First-principles data

Calculations on carbon-doped SiGe (F-43m) with a dopant concentration of 2.2×10²⁰ atoms/cm³ (0.926% of the silicon replaced) (ordered alloy, neutral dopants in a periodic supercell, undoped r2SCAN lattice parameters, without SOC) with LAK on r2SCAN geometries (remark: not checked against measurements) yield a number of free carriers per dopant in the host's bands of 0.00.

Calculations on 3C-SiC (F-43m) with Ga on 3.12% of the C sites (1.5×10²¹ cm⁻³) (periodic array of neutral dopants, at the undoped r2SCAN lattice, no spin-orbit coupling) with r2SCAN (remark: not checked against measurements; one dopant per cell can't show mixed charge states) yield a number of free carriers per dopant in the host's bands of 0.00.

Calculations on In$_2$O$_3$ (cubic, Ia-3) with 6.25% Sb occupancy of the In sublattice (1.9×10²¹ cm⁻³) (periodically repeated neutral dopants, site with 6 O neighbors, r2SCAN lattice constants of the pristine host, no SOC) with LAK on r2SCAN geometries (remark: not checked against measurements; one dopant per cell can't show mixed charge states) yield a number of free carriers per dopant in the host's bands of 0.00.

Calculations on heavily Ge-doped 4H-SiC (P6_3mc) with 6.25% substitution on the Si sublattice (3.0×10²¹ cm⁻³) (uncharged dopants in a regular array, each on a hexagonal site next to 4 carbon atoms, r2SCAN lattice as before doping, 3m symmetry at the dopant, SOC ignored) with LAK on r2SCAN geometries (remark: not checked against measurements; another form is close in energy, and other methods may prefer it) yield a number of free carriers per dopant in the host's bands of 0.00.

Calculations on InGaZnO$_4$ in the R3m structure with 25% Tl occupancy of the Ga positions (dopant density 3.1×10²¹ cm⁻³) (crystal with separate Ga and Zn layers, neutral dopants in a periodic supercell, undoped r2SCAN lattice parameters, without SOC) with TASK on r2SCAN geometries (remark: not checked against measurements) yield a number of free carriers per dopant in the host's bands of 0.00.

With LAK on r2SCAN geometries, we obtain for 3C-SiC (F-43m) with Al on 1.56% of the C sites (7.6×10²⁰ cm⁻³) (periodic array of neutral dopants, at the undoped r2SCAN lattice, no spin-orbit coupling) (remark: not checked against measurements; one dopant per cell can't show mixed charge states) a number of free carriers per dopant in the host's bands of 0.00.

Calculations on monoclinic β-Ga$_2$O$_3$ (C2/m) with 4.17% of the Ga atoms replaced by Sc (1.6×10²¹ cm⁻³) (neutral impurity under periodic boundary conditions, site surrounded by 6 O, site-symmetry group m (C$_s$), cell held at the undoped r2SCAN lattice, without spin-orbit coupling) with HSE06 on r2SCAN geometries (remark: not checked against measurements) yield a number of free carriers per dopant in the host's bands of 0.00, a calculated band gap of the undoped host of 4.149 eV and a calculated gap between the doped cell's filled and empty bands (at the sampled k-points) of 4.303 eV.

With TASK on r2SCAN geometries, we obtain for tin-doped SiGe (F-43m) with a dopant concentration of 2.2×10²⁰ atoms/cm³ (0.926% of the germanium replaced) (ordered alloy, neutral dopants in a periodic supercell, undoped r2SCAN lattice parameters, without SOC) (remark: not checked against measurements) a number of free carriers per dopant in the host's bands of 0.00.

Calculations on heavily nitrogen-doped GaAs (F-43m, 1.4×10²¹ dopant atoms/cm³ on 6.25% of the arsenic sites) (periodic dopants in charge state q = 0, undoped lattice parameters from r2SCAN, w/o SOC) with HSE06 on r2SCAN geometries (remark: not checked against measurements) yield a number of free carriers per dopant in the host's bands of 0.00, a calculated band gap of the undoped host of 1.300 eV and a calculated gap between the doped cell's filled and empty bands (at the sampled k-points) of 0.626 eV.

Calculations on bulk ZnO (P63mc) in which beryllium occupies 6.25% of the zinc positions (impurity density 2.6×10²¹ cm⁻³) (periodic dopants in charge state q = 0, undoped lattice parameters from r2SCAN, w/o SOC) with TASK on r2SCAN geometries (remark: not checked against measurements) yield a number of free carriers per dopant in the host's bands of 0.00.

With r2SCAN, we obtain for SiC (polytype 3C, space group F-43m, dopant N, Si-site dopant occupancy 3.7%, concentration 1.8×10²¹ cm⁻³) (without spin-orbit coupling, r2SCAN cell size and shape kept as before doping, periodically spaced neutral dopants, local point group 3m) (remark: not checked against measurements; one dopant per cell can't show mixed charge states) a number of free carriers per dopant in the host's bands of 0.00.

Calculations on β-Ga2O3 (C2/m) with Ce on 8.33% of the Ga sites (3.2×10²¹ cm⁻³) (periodic array of neutral dopants, site beside 6 O, at the undoped r2SCAN lattice, no spin-orbit coupling) with HSE06 on r2SCAN geometries (remark: not checked against measurements; one dopant per cell can't show mixed charge states) yield a number of free carriers per dopant in the host's bands of 0.00.

With TASK on r2SCAN geometries, we obtain for InGaZnO$_4$ in the R3m structure with 11.1% Tl occupancy of the In positions (dopant density 1.4×10²¹ cm⁻³) (crystal with separate Ga and Zn layers, neutral dopants in a periodic supercell, undoped r2SCAN lattice parameters, without SOC) (remark: not checked against measurements) a number of free carriers per dopant in the host's bands of 0.00.

Calculations on In2O3 (Ia-3) with Al on 3.12% of the In sites (9.5×10²⁰ cm⁻³) (periodic array of neutral dopants, site beside 6 O, at the undoped r2SCAN lattice, site symmetry -3, no spin-orbit coupling) with r2SCAN (remark: not checked against measurements; another form is close in energy, and other methods may prefer it) yield a number of free carriers per dopant in the host's bands of 0.00.

Calculations on monoclinic β-Ga$_2$O$_3$ (C2/m) with 4.17% of the Ga atoms replaced by Y (1.6×10²¹ cm⁻³) (neutral impurity under periodic boundary conditions, site surrounded by 6 O, site-symmetry group m (C$_s$), cell held at the undoped r2SCAN lattice, without spin-orbit coupling) with TASK on r2SCAN geometries (remark: not checked against measurements) yield a number of free carriers per dopant in the host's bands of 0.00.

With LAK on r2SCAN geometries, we obtain for In$_2$O$_3$ (cubic, Ia-3) with 6.25% Ga occupancy of the In sublattice (1.9×10²¹ cm⁻³) (r2SCAN cell dimensions of the dopant-free crystal, periodic neutral dopants on 6-coordinate sites with O ligands, local point group -3, spin-orbit effects excluded) (remark: not checked against measurements; another form is close in energy, and other methods may prefer it) a number of free carriers per dopant in the host's bands of 0.00.

With HSE06 on r2SCAN geometries, we obtain for SiC (polytype 3C, space group F-43m, dopant Sn, Si-site dopant occupancy 6.25%, concentration 3.0×10²¹ cm⁻³) (periodic dopants in charge state q = 0, undoped lattice parameters from r2SCAN, w/o SOC) (remark: not checked against measurements) a number of free carriers per dopant in the host's bands of 0.00, a calculated band gap of the undoped host of 2.223 eV and a calculated gap between the doped cell's filled and empty bands (at the sampled k-points) of 2.226 eV.

Calculations on SnO2 (P42/mnm) with Si on 4.17% of the Sn sites (1.1×10²¹ cm⁻³) (periodic array of neutral dopants, at the undoped r2SCAN lattice, no spin-orbit coupling) with r2SCAN (remark: not checked against measurements) yield a number of free carriers per dopant in the host's bands of 0.00.

Calculations on SnO2 (P42/mnm) with Ce on 3.12% of the Sn sites (8.6×10²⁰ cm⁻³) (periodic array of neutral dopants, at the undoped r2SCAN lattice, no spin-orbit coupling) with r2SCAN (remark: not checked against measurements) yield a number of free carriers per dopant in the host's bands of 0.00.

With LAK on r2SCAN geometries, we obtain for InGaZnO$_4$ in the R3m structure with 11.1% Tl occupancy of the Ga positions (dopant density 1.4×10²¹ cm⁻³) (crystal with separate Ga and Zn layers, neutral dopants in a periodic supercell, undoped r2SCAN lattice parameters, without SOC) (remark: not checked against measurements) a number of free carriers per dopant in the host's bands of 0.00.

With r2SCAN, we obtain for tin-doped SiGe (F-43m) with a dopant concentration of 8.7×10²⁰ atoms/cm³ (3.7% of the germanium replaced) (ordered alloy, neutral dopants in a periodic supercell, undoped r2SCAN lattice parameters, without SOC) (remark: not checked against measurements) a number of free carriers per dopant in the host's bands of 0.00.

Calculations on bulk SnO$_2$ (P42/mnm) in which Zr substitutes for 4.17 mol% of the Sn (dopant density 1.1×10²¹ cm⁻³) (periodic dopants in charge state q = 0, undoped lattice parameters from r2SCAN, w/o SOC) with HSE06 on r2SCAN geometries (remark: not checked against measurements) yield a number of free carriers per dopant in the host's bands of 0.00, a calculated band gap of the undoped host of 2.828 eV and a calculated gap between the doped cell's filled and empty bands (at the sampled k-points) of 3.012 eV.

With LAK on r2SCAN geometries, we obtain for InGaZnO$_4$ in the R3m structure with 25% Al occupancy of the In positions (dopant density 3.1×10²¹ cm⁻³) (crystal with separate Ga and Zn layers, neutral dopants in a periodic supercell, undoped r2SCAN lattice parameters, without SOC) (remark: not checked against measurements) a number of free carriers per dopant in the host's bands of 0.00.

With TASK on r2SCAN geometries, we obtain for heavily aluminum-doped InAs (F-43m, 1.1×10²¹ dopant atoms/cm³ on 6.25% of the indium sites) (periodic doping, neutral charge state, lattice vectors held at pristine r2SCAN+rVV10 values, SOC off) (remark: not checked against measurements) a number of free carriers per dopant in the host's bands of 0.00.